Calculated properties

| crystal | space group | system | functional | remark | result |
|---|---|---|---|---|---|
| Mn₆PtNiN₂ | P4/mmm, No. 123 | (001) in-plane biaxial strain of +2.4% | LDA | doubtful | elastic strain energy 24.93 meV per atom |
| Ti₄NbN₅ | R3̄m, No. 166 | uniaxial strain ε = +1.5% along [0001] | SevenNet-0 (machine-learned potential) | - | elastic strain energy 1.363 meV per atom; uniaxial stress (tension positive) 2.995 GPa |
| MoS2 | - | sheet, +1% uniaxial strain in its plane, at right angles to a shortest lattice vector | PBE | - | elastic strain energy 1.006 meV per atom; uniaxial stress as force per unit width (positive for tension) 1.207 N/m |
| Rb₂MnTe₂ | Ibam, No. 72 | (001) in-plane biaxial strain of -0.75% | PET-OMat-S (machine-learned potential) | - | elastic strain energy 0.459 meV per atom; average in-plane stress (σxx + σyy)/2 (tensile > 0) -0.247 GPa |
| YSc3InN5 | R3m | +1.5% shear strain between [1-100] and [0001] | PBEsol | - | elastic strain energy 0.930 meV per atom; tangential stress 1.652 GPa |
| Mg₆CdZnO₈ | P4/mmm, No. 123 | uniaxial strain ε = -1% along [001] | PBEsol | - | elastic strain energy 0.771 meV per atom; uniaxial stress (tension positive) -2.315 GPa |
| Mo3FeN4 | P2/m | -3% uniaxial strain along [010] | MACE-MPA-0 (machine-learned potential) | - | elastic strain energy 13.45 meV per atom; uniaxial stress (tension positive) -15.64 GPa |
| MgGeN2 | R3m | -0.75% biaxial strain in the (0001) plane | PBEsol | - | elastic strain energy 1.433 meV per atom; average in-plane stress (σxx + σyy)/2 (tensile > 0) -2.492 GPa |
| LuF₃ (lutetium fluoride) | P3̄m1, No. 164 | (0001) in-plane biaxial strain of -1.2% | PBE | - | elastic strain energy 3.469 meV per atom; average in-plane stress (σxx + σyy)/2 (tensile > 0) -2.719 GPa |
| PdNi₃ | Cmmm, No. 65 | +1% [001] uniaxial strain, lateral dimensions fixed | MEAM (force field) | - | elastic strain energy 1.134 meV per atom; uniaxial stress (tension positive) 2.933 GPa |
| InGa₅PAs₅ | Cm, No. 8 | (010) in-plane biaxial strain of +1.5% | MACE-MPA-0+D3(BJ) (machine-learned potential) | - | elastic strain energy 4.314 meV per atom; average in-plane stress (σxx + σyy)/2 (tensile > 0) 1.956 GPa |
| In₄P₂AsSb | Pmm2, No. 25 | +2.25% [010] uniaxial strain, lateral dimensions fixed | PBE | - | elastic strain energy 3.741 meV per atom; uniaxial stress (tension positive) 1.842 GPa |
| GeSi₁₁ | P4̄m2, No. 115 | +3.6% equibiaxial strain in (001), other strain components zero | Tersoff (force field) | - | elastic strain energy 32.63 meV per atom; average in-plane stress (σxx + σyy)/2 (tensile > 0) 6.655 GPa |
| ZrVMn | Imma, No. 74 | uniaxial strain ε = +0.75% along [010] | MACE-MPA-0 (machine-learned potential) | - | elastic strain energy 0.414 meV per atom; uniaxial stress (tension positive) 1.170 GPa |
| calcite-type gallium borate | - | (101̄0) in-plane biaxial strain of +3% | PET-MAD-S 1.6 (machine-learned potential) | - | elastic strain energy 16.79 meV per atom; average in-plane stress (σxx + σyy)/2 (tensile > 0) 9.726 GPa |
| Ga4B3P7 | Cm | +3% uniaxial strain along [001], other dimensions held | PET-OMAD-S (machine-learned potential) | - | elastic strain energy 9.935 meV per atom; uniaxial stress (tension positive) 6.374 GPa |
| cubic Laves phase NbCr₂ | - | +2.4% equibiaxial strain in (001), other strain components zero | PET-OMAD-S (machine-learned potential) | - | elastic strain energy 17.59 meV per atom; average in-plane stress (σxx + σyy)/2 (tensile > 0) 8.870 GPa |
| Ag₃Cu₂NiSn₂ | Pmm2, No. 25 | -2.25% equibiaxial strain in (001), other strain components zero | MACE-MPA-0 (machine-learned potential) | - | elastic strain energy 11.52 meV per atom; average in-plane stress (σxx + σyy)/2 (tensile > 0) -5.275 GPa |
| ordered W₀.₈₇₅Mo₀.₁₂₅ | C2/m, No. 12 | (001) in-plane biaxial strain of -1.2% | EAM (force field) | - | elastic strain energy 8.062 meV per atom; average in-plane stress (σxx + σyy)/2 (tensile > 0) -6.862 GPa |
| ordered Hf₀.₅Zr₀.₅O₂ | P4̄m2, No. 115 | +3% equibiaxial strain in (001), other strain components zero | PBE | - | elastic strain energy 33.29 meV per atom; average in-plane stress (σxx + σyy)/2 (tensile > 0) 15.12 GPa |
| InGaAl₂N₄ | I4̄, No. 82 | uniaxial strain ε = -2.4% along [100] | LDA | - | elastic strain energy 3.106 meV per atom; uniaxial stress (tension positive) -3.448 GPa |
| Li2O | Fm-3m | +2% biaxial strain in the (111) plane, other dimensions held | LAK | - | elastic strain energy 1.529 meV per atom; average in-plane stress (σxx + σyy)/2 (tensile > 0) 3.562 GPa |
| CoNiCu₂ | Pmm2, No. 25 | +1.5% [001] uniaxial strain, lateral dimensions fixed | EAM (force field) | - | elastic strain energy 1.831 meV per atom; uniaxial stress (tension positive) 3.278 GPa |
| ZrMoCN | P3̄m1, No. 164 | +3% equibiaxial strain in (0001), other strain components zero | PET-MAD-S 1.6 (machine-learned potential) | - | elastic strain energy 34.68 meV per atom; average in-plane stress (σxx + σyy)/2 (tensile > 0) 15.23 GPa |